Simulation summary

Within HSE06 ΔSCF on r2SCAN geometries, the nearest metal to an H on metal at an O vacancy holding one H (charge +1) in low-density non-crystalline InGaZnO4 (mass density 5.24 g/cm³) (remark: not checked against measurements; a learned potential made the glass; without the cell's charged background, about 0.2 eV higher per unit of positive charge; some sites aren't minima in HSE06; some sites include a lasting rearrangement of the glass) is found to have a mean Ga 2p core-level binding-energy shift over 13 Ga sites (relative to the Ga mean in the defect-free film) of 0.19 eV, a lowest shift in Ga 2p core-electron binding energy (ΔCEBE) among 13 gallium sites, measured from the gallium mean in the defect-free film of -0.36 eV, a shift in Ga 2p core-electron binding energy (ΔCEBE) from the Ga average of the film without defects, maximum of 13 gallium sites of 0.58 eV, a mean Zn 2p core-level binding-energy shift over 7 Zn sites (relative to the Zn mean in the defect-free film) of 0.32 eV, a lowest shift in Zn 2p core-electron binding energy (ΔCEBE) among 7 zinc sites, measured from the zinc mean in the defect-free film of -0.01 eV and a shift in Zn 2p core-electron binding energy (ΔCEBE) from the Zn average of the film without defects, maximum of 7 zinc sites of 0.90 eV.